CuGaSnSiO6 in R3 by r2SCAN meta-GGA -> ΔH_mix relative to CuGaSn2O6 (R3) and CuGaSi2O6 (R3) -1.078 meV per atom